Computed values

Within r2SCAN, the tin–carbon complex (Sn_{Ga}–C_{O}) in beta-Ga2O3 (charge +1, on the O site with 3 Ga at 1.84 to 1.94 Å and the Ga site with 6 O at 1.94 to 2.07 Å) (remark: such values missed their lab check, which had only other elements) is found to have an initial-state Ga 2p binding-energy shift from the perfect crystal (mean over 2 atoms 2.5 Å from the defect's centre) of 0.11 eV, an initial-state Ga 2p binding-energy shift from the perfect crystal (mean over 2 atoms 3.0 Å from the defect's centre) of 0.89 eV, an initial-state Ga 2p binding-energy shift from the perfect crystal (one atom 3.3 Å from the defect's centre) of 0.34 eV and an initial-state Ga 2p binding-energy shift from the perfect crystal (one atom 4.0 Å from the defect's centre) of 0.60 eV.